Computed values

compound & space group & method & result \\
\hline
AgBS$_2$ & I$\bar{4}$2d, #122 & r²SCAN & mean atomic volume 16.1 Å^3/atom \\
Ruddlesden-Popper ZrBa$_2$S$_4$ & - & r2SCAN+rVV10 & calculated band gap 0.89 eV \\
vanadium cobalt iridium hydride VCo$_2$IrH & P4$_2$/mmc, #131 & r²SCAN & density 11.93 g/cm^3; energy relative to the most stable decomposition products 152 meV/atom; cohesive energy E$_c$ 4.82 eV/atom; DOS at E$_F$ 0.49 per eV per atom \\
cesium lithium scandium chloride Cs$_2$LiScCl$_6$ & Fm$\bar{3}$m, #225 & PBE0 & calculated lowest direct bandgap 6.18 eV; density 3.20 g/cm^3 \\